Holes in orthorhombic AuAsSe [Pca21] was studied in r2SCAN + spin-orbit coupling (remark: The undoped crystal's own electrons and holes change the coefficient by 10 μV/K or more up to 10¹⁹ per cm³ at 600 K and up to 10¹⁹ at 900 K, and the second set's often at heavier doping and lower temperature too. Those values, of which some even have their sign reversed, hang on the gap, and on giving electrons and holes the same relaxation time. r2SCAN usually makes a gap too narrow. HSE06 gives these bands a gap of 0.71 eV), where its peak thermoelectric power factor per relaxation time at 300 K equals 16 ×10¹⁰ W/(m K² s), its peak thermoelectric power factor per relaxation time at 600 K equals 35 ×10¹⁰ W/(m K² s) and its peak thermoelectric power factor per relaxation time at 900 K equals 51 ×10¹⁰ W/(m K² s).